{"formula": "baddeleyite-type hafnia", "case": "Sc dopant on a Hf site, charge -1", "xc": "r²SCAN + T-matrix", "remark": "not checked against measurements; the defect's scattering is probably a little low; a charged defect's resonance can depend on the cell's size; the host's anharmonic force constants fit less well than usual", "frequency of the lowest phonon-scattering resonance, sharp or broad, determined from scattering phase shifts [THz]": 4.4}
{"formula": "ZnInGaO4", "sg": "R3m", "case": "P on O's site, ordered model, (3 Ga + 1 Zn)-coordinated O site, charge -1", "xc": "HSE06 (partly with r²SCAN force constants) + T-matrix", "remark": "not checked against measurements; the defect's scattering is probably a little low; a charged defect's resonance can depend on the cell's size; the real, disordered material conducts heat much less well", "frequency of the lowest phonon-scattering resonance, sharp or broad, determined from scattering phase shifts [THz]": 1.8}
{"formula": "diamond-cubic germanium", "case": "Te substitutional, neutral", "xc": "r²SCAN + T-matrix", "remark": "not checked against measurements; sensitive to a small gap between the defect's levels", "frequency of the lowest phonon-scattering resonance, sharp or broad, determined from scattering phase shifts [THz]": 4.8}
{"formula": "corundum (aluminum oxide)", "case": "Mg interstitial, charge +2", "xc": "r²SCAN + T-matrix", "remark": "not checked against measurements; the defect's scattering is probably a little low; a charged defect's resonance can depend on the cell's size", "frequency of the lowest phonon-scattering resonance, sharp or broad, determined from scattering phase shifts [THz]": 7.3}
{"formula": "bixbyite indium(III) oxide", "sg": "Ia3̄", "case": "Ca dopant on an In site, C2-symmetric In site, charge -1", "xc": "r²SCAN + T-matrix", "remark": "not checked against measurements; the defect's scattering is probably a little low; a charged defect's resonance can depend on the cell's size", "frequency of the lowest phonon-scattering resonance, sharp or broad, determined from scattering phase shifts [THz]": 4.8}
{"formula": "wurtzite indium(III) nitride", "case": "Ga dopant on an In site, neutral", "xc": "PBEsol (partly with r²SCAN force constants) + T-matrix", "remark": "not checked against measurements; the host's gap nearly or wholly closes in this functional", "frequency of the lowest phonon-scattering resonance, sharp or broad, determined from scattering phase shifts [THz]": 4.6}
{"formula": "4H-silicon carbide", "sg": "P6₃mc", "case": "Zn dopant on a Si site, 4H polytype, hexagonal (h) Si site, charge -1, 1 unpaired electron", "xc": "HSE06 (partly with r²SCAN force constants) + T-matrix", "remark": "not checked against measurements; the defect's scattering is probably a little low; a charged defect's resonance can depend on the cell's size; leaves out scattering by the defect's spin or reorientation; rough, as its electronic state depends on the k-points", "frequency of the lowest phonon-scattering resonance, sharp or broad, determined from scattering phase shifts [THz]": 4.8}
{"formula": "α-gallium(III) nitride", "case": "O interstitial, charge -2", "xc": "r²SCAN + T-matrix", "remark": "not checked against measurements; the defect's scattering is probably a little low; a charged defect's resonance can depend on the cell's size", "frequency of the lowest phonon-scattering resonance, sharp or broad, determined from scattering phase shifts [THz]": 3.7}
{"formula": "cubic indium(III) arsenide", "sg": "F4̄3m", "case": "Si dopant on an In site, charge +1", "xc": "HSE06 (partly with r²SCAN force constants) + T-matrix", "remark": "not checked against measurements; the defect's scattering is probably a little low; a charged defect's resonance can depend on the cell's size", "frequency of the lowest phonon-scattering resonance, sharp or broad, determined from scattering phase shifts [THz]": 2.6}
{"formula": "zinc-blende aluminum arsenide", "sg": "F4̄3m", "case": "Ta dopant on an Al site, charge +2", "xc": "PBEsol (partly with r²SCAN force constants) + T-matrix", "remark": "not checked against measurements; the defect's scattering is probably a little low; a charged defect's resonance can depend on the cell's size; from a small supercell, whose images affect the defect strongly", "frequency of the lowest phonon-scattering resonance, sharp or broad, determined from scattering phase shifts [THz]": 1.8}
{"formula": "alpha-gallium(III) oxide", "sg": "R3̄c", "case": "Fe dopant on a Ga site, charge +2, 3 unpaired electrons", "xc": "r²SCAN + T-matrix", "remark": "not checked against measurements; the defect's scattering is probably a little low; a charged defect's resonance can depend on the cell's size; leaves out scattering by the defect's spin or reorientation", "frequency of the lowest phonon-scattering resonance, sharp or broad, determined from scattering phase shifts [THz]": 3.4}
{"formula": "zinc-blende indium(III) phosphide", "sg": "F4̄3m", "case": "Sn dopant on a P site, charge -1", "xc": "r²SCAN + T-matrix", "remark": "not checked against measurements; the defect's scattering is probably a little low; a charged defect's resonance can depend on the cell's size", "frequency of the lowest phonon-scattering resonance, sharp or broad, determined from scattering phase shifts [THz]": 1.5}
{"formula": "zinc-blende boron phosphide", "sg": "F4̄3m", "case": "W dopant on a B site, charge -1", "xc": "PBEsol (partly with r²SCAN force constants) + T-matrix", "remark": "not checked against measurements; from a small supercell, whose images affect the defect strongly", "frequency of the lowest phonon-scattering resonance, sharp or broad, determined from scattering phase shifts [THz]": 2.9}
{"formula": "rutile stannic oxide", "sg": "P4₂/mnm", "case": "Mg interstitial, charge +2", "xc": "PBEsol (partly with r²SCAN force constants) + T-matrix", "remark": "not checked against measurements; the defect's scattering is probably a little low; a charged defect's resonance can depend on the cell's size", "frequency of the lowest phonon-scattering resonance, sharp or broad, determined from scattering phase shifts [THz]": 2.8}
{"formula": "BN", "sg": "F-43m", "case": "interstitial C, charge -1, 1 unpaired electron", "xc": "HSE06 (partly with r²SCAN force constants) + T-matrix", "remark": "not checked against measurements; the defect's scattering is probably a little low; a charged defect's resonance can depend on the cell's size; leaves out scattering by the defect's spin or reorientation; from a small supercell, whose images affect the defect strongly", "frequency of the lowest phonon-scattering resonance, sharp or broad, determined from scattering phase shifts [THz]": 8.2}
{"formula": "silicon-I", "case": "Te substitutional, charge +1, 1 unpaired electron", "xc": "PBEsol (partly with r²SCAN force constants) + T-matrix", "remark": "not checked against measurements; leaves out scattering by the defect's spin or reorientation; from a small supercell, whose images affect the defect strongly; sensitive to a small gap between the defect's levels", "frequency of the lowest phonon-scattering resonance, sharp or broad, determined from scattering phase shifts [THz]": 2.2}
{"formula": "c-boron arsenide", "case": "Sb dopant on a B site, charge +1, 1 unpaired electron", "xc": "HSE06 (partly with r²SCAN force constants) + T-matrix", "remark": "not checked against measurements; leaves out scattering by the defect's spin or reorientation; from a small supercell, whose images affect the defect strongly", "frequency of the lowest phonon-scattering resonance, sharp or broad, determined from scattering phase shifts [THz]": 1.9}
{"formula": "zinc-blende ZnSe", "sg": "F-43m", "case": "B on Se's site, charge -1, 2 unpaired electrons", "xc": "r²SCAN + T-matrix", "remark": "not checked against measurements; the defect's scattering is probably a little low; a charged defect's resonance can depend on the cell's size; leaves out scattering by the defect's spin or reorientation", "frequency of the lowest phonon-scattering resonance, sharp or broad, determined from scattering phase shifts [THz]": 2.9}
{"formula": "wurtzite aluminum nitride", "sg": "P6₃mc", "case": "Li dopant on an Al site, neutral, 2 unpaired electrons", "xc": "r²SCAN + T-matrix", "remark": "not checked against measurements; leaves out scattering by the defect's spin or reorientation; the change in the bonds probably reaches beyond the atoms calculated; rough, as its electronic state depends on the k-points", "frequency of the lowest phonon-scattering resonance, sharp or broad, determined from scattering phase shifts [THz]": 6.7}
{"formula": "cubic aluminium phosphide", "case": "F dopant on a P site, neutral, F relaxed off the site, like an interstitial beside a vacancy", "xc": "HSE06 (partly with r²SCAN force constants) + T-matrix", "remark": "not checked against measurements", "frequency of the lowest phonon-scattering resonance, sharp or broad, determined from scattering phase shifts [THz]": 6.3}